{"formula": "a free-standing (100) film of 3 cation layers cut from anatase (I41/amd) TiO2", "case": "bare", "xc": "r2SCAN+rVV10", "remark": "not checked against measurements; it may have no barrier to the lower form; these methods wrongly put other TiO2 phases below rutile; only metastable", "energy relative to bulk rutile (P42/mnm) [meV per cation]": 774.4}
{"formula": "two-atom system of uncharged Ar and Tl in free space", "case": "lowest electronic state found, relative to the separated-atom limit", "xc": "scalar-relativistic ωB97M-V", "remark": "not checked against measurements; lacks spin-orbit coupling, which matters here", "potential energy of interaction with the atoms 1 Å apart [eV]": 173.0, "potential energy of interaction with the atoms 1.1 Å apart [eV]": 116.1, "potential energy of interaction with the atoms 1.2 Å apart [eV]": 79.41, "potential energy of interaction with the atoms 1.3 Å apart [eV]": 54.88, "potential energy of interaction with the atoms 1.4 Å apart [eV]": 38.19, "potential energy of interaction with the atoms 1.5 Å apart [eV]": 26.72}
{"formula": "Cu4Pd", "sg": "#84", "case": "structure optimized with r2SCAN", "xc": "r2SCAN + Boltzmann transport with a constant relaxation time", "remark": "this method missed its lab check on Hall coefficients for a constant mean free path", "initial slope dρ_H/dB of the ordinary Hall resistivity for B ∥ a at 295 K (negative if electron-like) [×10⁻¹⁰ m³/C]": -1.20, "low-field ordinary Hall coefficient R_H at 295 K for B ∥ c [×10⁻¹⁰ m³/C]": 0.377, "ordinary ⟨R_H⟩ (295 K, B → 0, orientation average) [×10⁻¹⁰ m³/C]": -0.674}
{"formula": "ordered Hf0.5Zr0.5O2", "sg": "#7", "case": "Hf-site La, polar orthorhombic phase, Hf and Zr in alternate (001) planes, charge +1, spin 1, about C1 symmetry, nucleus: Hf with 7 O at 2.02 to 2.25 Å, 7.2 Å from the atom with the most spin", "xc": "PBEsol on HSE06 geometries", "remark": "a lower, rearranged state exists; the defect's images may have set the spin's place; the isotropic part lacks core polarization", "¹⁷⁷Hf isotropic hyperfine parameter a_iso [MHz]": -8.59, "dipolar ¹⁷⁷Hf hyperfine coupling constant T (A∥ = a_iso + 2T) [MHz]": -0.36}
{"formula": "WF3⁻ + S dissociation channel of electron attachment to an isolated WSF3 molecule", "xc": "PBE0-D3(BJ)//ωB97X-D3(BJ)", "remark": "not checked against measurements", "thermochemical threshold at 0 K [eV]": 3.82}
{"formula": "the reaction WCl6* + Zn* → WCl5* + ZnCl* on W(110)", "xc": "r2SCAN+rVV10//rev-vdW-DF2", "remark": "the same calculation in rev-vdW-DF2 missed its lab check; only an estimate, as no saddle converged", "transition-state energy relative to the separately adsorbed reactants [eV]": 0.08}
{"formula": "O interstitial in amorphous In2O3", "case": "peroxide configuration when the defect charge is 0, one O coordinated to In at 2.16 and 2.22 Å, the other to In at 2.11, 2.33 and 2.53 Å", "xc": "r²SCAN", "remark": "a learned potential made the glass; not checked against measurements, and a related check on crystals missed; a single hole may be bound too weakly; one site in one model", "effective correlation energy U [eV]": -0.18}
{"formula": "gas-phase dissociative ionization e⁻ + AlMe2(NHMe) → AlMe2 + NHMe⁺ (rearranged) + 2 e⁻", "xc": "B2GP-PLYP-D3(BJ)//ωB97X-D3(BJ)", "remark": "not checked against measurements", "thermochemical threshold at 0 K [eV]": 10.29}